Calculated properties

- zinc-blende gallium(III) arsenide, As–Se defect pair (AsGa–SeAs), charge +1, atom: As with 3 As at 2.49 Å and 1 Se at 3.02 Å, part of the defect: HSE06 ΔSCF on r²SCAN geometries (remark: such values missed their lab check; one k-point can split like atoms by about 0.3 eV) core-level As 3d binding-energy shift (relative to the perfect crystal) 1.16 eV
- Al2O3 on GaAs(001) (As-term.), As atom (bonded to 1 As at 2.52 Å and 2 Ga at 2.52 to 2.55 Å; 1.5 Å from the defect's centre; 0.8 Å into the GaAs from the interface) at an As dangling bond (backed by two Ga) with added Cl (charge 0; 0.5 Å into the GaAs from the interface) in a stack: HSE06 ΔSCF (remark: atoms' shifts narrowly missed their lab check; one small model of the interface; the passivant doesn't stay bonded at the defect; the defect has rebonded away from its first site) core-level As 3d binding-energy shift (relative to the same atom without the defect) 0.00 eV
- wurtzite gallium(III) nitride [P63mc], As–B defect pair (AsN–BGa), charge +2, atom: As with 1 N at 2.10 Å, 1 B at 2.16 Å and 3 Ga at 2.30 to 2.49 Å, part of the defect: PBEsol ΔSCF on r²SCAN geometries (remark: such values missed their lab check) core-level As 3d binding-energy shift (relative to As on Ga's site at charge +2) -2.76 eV